Simulation summary

When BaMgOPo in P6₃mc, no. 186 is calculated with r²SCAN+rVV10, the hole conductivity effective mass (directional harmonic mean) is 0.415 m_0.